Calculated properties

With TASK, we obtain for V_N near the Si4O5N2/Si(001) interface (d = 0.6 Å into Si from interface 1, 3 bonded Si neighbours) (remark: one site in one model; shallow levels aren't counted; the carrier is trapped on other atoms nearby) a stable charge with the Fermi level at the VBM of Si of 0.00 e and a stable charge with the Fermi level at the CBM of Si of -1 e.
With r²SCAN, we obtain for trivalent Si center back-bonded to two Si atoms and one O atom near the Si(001)/HfSiO4 interface (interface 2 (lower Si(001) face in contact with HfSiO4), 0.6 Å into the Si) (remark: one site in one model; shallow levels aren't counted) a stable charge with the Fermi level at the VBM of Si of 1 e and a stable charge with the Fermi level at the CBM of Si of 0.00 e.
With HISS, we obtain for a Si vacancy near the interface of SiO2 on Si(001) under 1.5% biaxial compression (d = 7.7 Å into Si from interface 1, 4 bonded Si neighbours) (remark: one site in one model; shallow levels aren't counted) a stable charge with the Fermi level at the VBM of Si of 1 e and a stable charge with the Fermi level at the CBM of Si of -2 e.
With TASK, we obtain for interstitial H near the Si(001)/Si3N4 interface (2.1 Å into Si from interface 1, 1 Si bonds at q = +1, 1 Si bonds at q = -1) (remark: one site in one model; shallow levels aren't counted; its depth differs with its charge) a stable charge with the Fermi level at the VBM of Si of 1 e and a stable charge with the Fermi level at the CBM of Si of 0.00 e.
Calculations on an O vacancy with added 2 H near the interface of HfO2 on Si(001) (0.3 Å into the amorphous HfO2 from interface 1, the upper (001) face of Si against HfO2) with HSE (remark: one site in one model; shallow levels aren't counted; the passivant doesn't stay bonded at the defect; its depth differs with its charge) yield a stable charge with the Fermi level at the VBM of Si of 2 e and a stable charge with the Fermi level at the CBM of Si of 0.00 e.
With TASK, we obtain for an N vacancy near the interface of Si2N2O on Si(001) (1.7 Å into the amorphous Si2N2O from interface 2, at a site bonded to 3 Si) (remark: one site in one model; shallow levels aren't counted; a nearby site is lower; a lower state of another sort isn't counted) a stable charge with the Fermi level at the VBM of Si of 1 e and a stable charge with the Fermi level at the CBM of Si of 0.00 e.
Calculations on the H interstitial near the interfaces of a Hf0.5Zr0.5O2/SiO2/Si(001) gate stack (2.8 Å into the amorphous SiO2 from interface 3, the second interface of SiO2 with Hf0.5Zr0.5O2, bonded to 1 O at charge +1, bonded to 1 Hf at charge -1) with r²SCAN (remark: one site in one model; shallow levels aren't counted) yield a stable charge with the Fermi level at the VBM of Si of 1 e and a stable charge with the Fermi level at the CBM of Si of -1 e.